DFT results

Crystal	Space group	System	Functional	Incompressibility [GPa]
BaZrO3	Pm-3m	on the lattice of BaNpO3	r²SCAN	85